First-principles data

RPBE at r²SCAN's lattice predicts that a native phosphorus interstitial ($\mathrm{P_{i}}$) in InP (indium(III) phosphide) (Cs geometry, charge q = +1) has an average P–P bond length over 2 bonds to the defect P in a 64-site supercell with one k-point of 2.230 Å.